Calculated properties

Task: estimate the PBEsol on HSE06 geometries result for a nearest-neighbor Cl$_{\mathrm{O}}$–Ga$_{\mathrm{Zr}}$ pair in monoclinic ZrO$_{2}$ (space group P2$_{1}$/c) (charge -1, spin 1/2, on the O site with 3 Zr at a mean 2.09 Å, about C1 symmetry, nucleus: Zr with 7 O at 2.05 to 2.30 Å, 3.29 Å from the atom with the most spin) (remark: hardly checked against measurements for such a metal; this charge is never the stable one; the orbital term is left out, and may be large; the isotropic part lacks core polarization).
Answer: axial hyperfine parameter b of ⁹¹Zr (defined by A∥ = a + 2b) -1.48 MHz

Task: estimate the HSE06 result for a nearest-neighbor W$_{\mathrm{Hf}}$–V$_{\mathrm{Hf}}$ pair in ordered Hf$_{0.5}$Zr$_{0.5}$O$_{2}$ (space group Pc) (polar orthorhombic phase, Hf and Zr in alternate (001) planes, charge -1, spin 1/2, about C1 symmetry, nucleus: Zr with 7 O at 2.01 to 2.28 Å, 2.15 Å from the atom with the most spin) (remark: this charge is never the stable one; the isotropic part lacks core polarization).
Answer: axial hyperfine parameter b of ⁹¹Zr (defined by A∥ = a + 2b) -1.10 MHz